Computed values

compound & symmetry & case & method & energy of disordered spins above the order [meV per spin] & share of their size that disordered spins keep [%] & change of pressure as the spins disorder [GPa] \\
\hline
FeIr3 & Pm-3m & transition: Néel & r2SCAN meta-GGA & 61 & 100 & 0.4 \\
Mn2VGe & F-43m, cubic & transition: Curie & r2SCAN meta-GGA & 157 & 83 & -6.6 \\
V2FeB2 & P4/mbm, tetragonal & transition: Néel & r2SCAN meta-GGA & 43 & 97 & -0.1 \\